Simulation summary

According to r²SCAN+rVV10, an SnS-type monolayer of Si2SeTe (Si and Se above, Si and Te below) (lowest form kept from a search in a 2×2 cell, on the polar form's lattice, space group P1) (remark: not checked against measurements; only roughly relaxed, and may have returned to the polar or another known form) has a magnitude of the electrostatic potential step across it of 0.17 V and a thickness between its outer atomic planes of 2.71 Å.
At the r²SCAN ΔSCF on r²SCAN+rVV10 geometries level, an F atom (in CHF2; bonded to C, and to Hf of the surface) of reacted CF2 (turned into CHF2 (with H from the slab, on Hf and O)) on amorphous HfO2 with 6.7 OH groups/nm² (θ = 0.84 nm⁻²) (remark: not checked against measurements; one small patch, and a learned potential made the glass; other products may be lower) shows a core-level F 1s binding-energy shift (relative to F bonded to C in gaseous CF2) of -4.58 eV, an initial-state part of the F 1s shift (relative to F bonded to C in gaseous CF2) of -2.49 eV and a final-state (screening) part of the F 1s shift (relative to F bonded to C in gaseous CF2) of -2.09 eV.
At the HSE06 on r²SCAN geometries level, the recoil ejection of Zn from the surface of rearranged form of amorphous InGaZnO4 with OH, then modified (OH replaced by Cl: 3.4 per nm²) (kick along the outward normal to the Zn atom, which has 3 Zn-O and 1 Zn-Cl bonds to the surface and lies 1.79 Å below the highest atom, 1.16 nm² cell at 0 K) (remark: not checked against measurements; a learned potential made the glass) shows a frozen-atom removal energy (to take neutral Zn far away with every atom frozen) of 7.79 eV.
According to HISS, an O vacancy near the interface of orthorhombic HfO2(100) on amorphous Al2O3 (0.1 Å into the orthorhombic HfO2 from interface 2, at a site bonded to 1 Al + 2 Hf, Fermi level at the VBM of orthorhombic HfO2, against O2 molecules) (remark: one site in one model; includes a wider rearrangement of the stack; not checked against measurements) has a formation energy (charge -2) of 19.26 eV.
According to rev-vdW-DF2, the reaction Al(CH3CH(CH2)CH3)3F* → Al(CH3CH(CH2)CH3)3* + F* on Al/Ru-terminated RuAl(110) (remark: this method missed its lab check) has an activation barrier from the adsorbed reactant of 0.50 eV.
According to DFT-HSE06, an O vacancy near the interface of amorphous La2O3 on amorphous HfO2 (2.3 Å into the amorphous HfO2 from interface 1, at a site bonded to 3 Hf) (remark: one site in one model; not converged with the cell's size; a lower structure may be missing; this method missed its lab check; includes rebonding) has a vertical level above valence band of amorphous La2O3 (charge +2 to +1) of 4.48 eV, a relaxation energy after the vertical transition (charge +2 to +1) of 1.23 eV, a vertical level above valence band of amorphous La2O3 (charge +1 to +2) of 1.90 eV, a relaxation energy after the vertical transition (charge +1 to +2) of 1.35 eV and a mass-weighted displacement ΔQ between the charge states (+2/+1) of 9.1 amu^½ Å.
According to r²SCAN+rVV10, a short-circuited Ru(0001)/ZrO2(111)/Ru(0001) capacitor with a polar Pca2_1 film (6 cation planes thick, hcp Ru strained to fit the film, abrupt single-domain model, polarization counted from cubic fluorite, with 1/2 O removed and 1/2 N added for each outermost cation at its top interface, polarized toward the top interface, planes counted from the interface that the polarization points away from) (remark: not checked against measurements) has a mean cation Bader charge in cation plane 1 of 2.57 e, a mean cation Bader charge in cation plane 2 of 2.68 e, a mean cation Bader charge in cation plane 3 of 2.68 e, a mean cation Bader charge in cation plane 4 of 2.68 e, a mean cation Bader charge in cation plane 5 of 2.68 e and a mean cation Bader charge in cation plane 6 of 2.45 e.
According to LAK on r²SCAN geometries, an In atom (bonded to 6 O; 3.81 Å from the defect) at an O vacancy (charge 0; the missing O was bonded to 2 In and 1 Ga; nearest metals Ga at 1.6 Å, In at 1.9 Å, In at 2.6 Å, Ga at 3.1 Å and In at 3.6 Å) in amorphous In-Ga mixed oxide with a molar In-to-Ga ratio of 2:1 (remark: such values missed their lab check, which had only other elements; a learned potential made the glass; the sign means little, as η is near 1) has a quadrupole coupling C_Q of ¹¹⁵In of 241 MHz.